First-principles data

Compound	Symmetry	Theory	Remark	Energy of formation [eV/atom]
tetragonal Fe4Pt3Ni7	P4/mmm, tetragonal	r²SCAN	doubtful: it includes the strain energy of another functional's geometry	-0.08